{"compound": "amorphous phase of In-Ga-Zn-O with 3:1:2 cation stoichiometry", "system": "O atom (bonded to 1 In, 1 Ga and 1 Zn; 3.66 Å from the defect) at interstitial H (charge -1; as a hydroxyl; nearest metals Zn at 2.5 Å, Ga at 2.9 Å, In at 2.9 Å, Ga at 2.9 Å and In at 3.0 Å)", "method": "r²SCAN", "remark": "such values missed their lab check; a learned potential made the glass; it may ionize in a larger cell; metals trap two of the electrons, and in HSE06 such forms are almost never as stable as charge +1", "nuclear quadrupole coupling constant C_Q of ¹⁷O [MHz]": 5.58, "EFG tensor asymmetry": 0.30}
{"compound": "amorphous phase of In-Ga-Zn-O with 2:1:2 cation stoichiometry", "system": "O atom (bonded to 1 In and 2 Ga; 2.86 Å from the defect) at interstitial H (charge -1; as H on metal; nearest metals Ga at 1.6 Å, Ga at 2.1 Å, Zn at 2.9 Å, Ga at 3.2 Å and Ga at 3.2 Å)", "method": "r²SCAN", "remark": "not checked against measurements; a learned potential made the glass; usually not the lowest form at this charge; without the cell's charged background, about 0.2 eV higher per unit of positive charge; with the core hole its sign may differ", "ΔEB(O 1s, initial state) with respect to the pristine-film O average [eV]": 0.28, "O 1s BE shift (initial state only, same atom, defective minus pristine) [eV]": 0.00}
{"compound": "fcc Ir", "system": "Au_Ir center", "method": "GGA-PBEsol", "remark": "this method missed its lab check", "diagonal component of the isotropic elastic dipole tensor, P11 = P22 = P33 (positive for lattice expansion) [eV]": 6.5}
{"compound": "bulk Ge (Fd-3m) containing N_Ge defects at a site fraction of 0.781% (3.4×10²⁰ cm⁻³)", "system": "neutral dopants in a periodic supercell, undoped r2SCAN lattice parameters, without SOC, CBM taken at L", "method": "LAK on r²SCAN geometries", "remark": "not checked against measurements", "undoped-host Γ-valley offset EΓ − Ec [eV]": 0.032, "conduction valley shift (EΓ − Ec)_doped − (EΓ − Ec)_undoped [eV]": 0.088, "conduction valley offset ΔEΔ from the band edge at k/kX = 0.81 in the undoped crystal [eV]": 0.300, "change with doping in the height above the conduction band edge of the valley lying 0.81 of the way from Γ to X [eV]": 0.017}
{"compound": "Si₀.₅Ge₀.₅(100) 2×1 with a single H bonded to each dimer atom", "system": "etch step (*Si)2GeF2 + HF(g) + H2O(g) → (*Si)GeF3 + *SiH + H2O(g) (HF breaking the Ge-Si back bond, with H2O as the proton's relay; once the site has reacted with 1 HF), four-coordinate germanium site, initial bond distances 1.74 and 1.76 Å to fluorine, 2.39 and 2.39 Å to silicon, 1.22 nm² cell", "method": "r²SCAN+rVV10", "remark": "one random arrangement of the alloy", "length of the Ge–F bond formed in the reaction, in the product geometry [Å]": 1.75, "length of the Si–H bond formed in the reaction, in the product geometry [Å]": 1.48}
{"compound": "amorphous phase of In-Ga-Zn-O with 2:2:1 cation stoichiometry", "system": "O atom (bonded to 1 In, 1 Ga and 1 Zn; 3.50 Å from the defect) at interstitial H (charge -1; as a hydroxyl; nearest metals Ga at 2.4 Å, Zn at 2.6 Å, Zn at 2.6 Å, In at 2.8 Å and Ga at 2.9 Å)", "method": "LAK on r²SCAN geometries", "remark": "such values missed their lab check; a learned potential made the glass; it may ionize in a larger cell; metals trap two of the electrons, and in HSE06 such forms are almost never as stable as charge +1", "nuclear quadrupole coupling constant C_Q of ¹⁷O [MHz]": 4.66}
{"compound": "electron-induced heterolytic cleavage GeOBr → GeBr⁺ + O⁻ in the gas phase", "method": "r²SCAN-D4//ωB97X-D3(BJ)", "remark": "not checked against measurements", "reaction threshold energy from thermochemistry at 0 K [eV]": 10.23}
{"compound": "complexation reaction [TaO(OH)₃(H₂O)₂] + CH₄N₂O ⇌ [Ta(CH₄N₂O)(OH)₅] + H₂O in aqueous medium", "system": "ligand, in any protonation state: urea", "method": "ωB97M-V/C-PCM//B3LYP-D4 with no outer waters", "remark": "not checked against measurements, and ωB97M-V/SMD's mean absolute error on binding constants is 8.1 log units", "decimal logarithm of the equilibrium constant K at 25 °C": 6.1}
{"compound": "the gas-phase reaction MoCpH(CO)3 → MoCpH(CO)2 + CO", "method": "a collision-limit estimate on ωB97M-V//PBE0-D3(BJ)", "remark": "not checked against measurements; a ground state's spin is unsure", "log10 of the upper limit to the high-pressure-limit rate constant (s⁻¹) at 200 °C": -4.4, "log10 of the upper limit to the high-pressure-limit rate constant (s⁻¹) at 300 °C": -0.6, "log10 of the upper limit to the high-pressure-limit rate constant (s⁻¹) at 400 °C": 2.1}
{"compound": "Si(110) with a full layer of H, one on each top Si atom", "system": "etch step I(g) → I (on its neighbour Si), with the surface's Si-Si parted (the first reaction of I• near the Si-Si chain bond of (*Si)(*SiH)2SiI), surface area of 1.25 nm² per cell", "method": "RPBE//r²SCAN+rVV10", "remark": "r2SCAN+rVV10 missed its lab check on barriers; a barrierless path may exist; another bond may react more easily; semilocal DFT tends to lower or remove radicals' barriers", "energy barrier from the adsorbed state [eV]": 0.31, "reverse barrier [eV]": 0.17}
{"compound": "low quartz (SiO₂)", "system": "v_O-C_Si associate, charge -1, spin 1/2, about C1 symmetry, nucleus: O with 1 C at 1.38 Å and 1 Si at 1.64 Å, 1.38 Å from the atom with the most spin", "method": "HSE06", "¹⁷O Fermi contact term [MHz]": -25.1, "¹⁷O dipolar hyperfine coupling T (A∥ = a_iso + 2T) [MHz]": -12.8, "¹⁷O quadrupole coupling constant [MHz]": -9.72, "asymmetry parameter of the electric-field-gradient (EFG) tensor": 0.30, "site spin magnetisation (Voronoi-cell integration) [electrons]": 0.072, "PAW-sphere s spin population of the atom [electrons]": 0.003}
{"compound": "180° polarization domain wall on the (010) plane of orthorhombic HfO₂ (space group No. 29, Pca2_1)", "system": "Pbca-type wall configuration (polar layers in register, tetragonal pattern reversed) at a biaxial strain of +1% across the polar axis", "method": "LDA on r²SCAN+rVV10 geometries", "remark": "not checked against measurements", "DW energy [mJ/m²]": -23.5, "barrier for the whole wall to move one step with oxygen crossing the cation plane [mJ/m²]": 252.3}